* Fr2NaAsBr6 (space group No. 225), (1 1 0) face, 15.6 Å film: DFT (PBEsol) EA 3.6 eV
* TiAuZnGa (space group Pmmm), neutral Au vacancy, 32-atom cell, from the pure elements: DFT (PBEsol) defect formation energy 1.9 eV
* Ag4TiTe4 (space group No. 121): revPBE0 median of the optical transition energies 4.675 eV
* Mg3GeSi4N8 (space group No. 5), neutral N monovacancy (V_N) (site 3 of 4), 32-atom cell, from the pure elements: HSE06 hybrid DFT (remark: doubtful: it includes the strain energy of another functional's geometry) defect formation energy 4.1 eV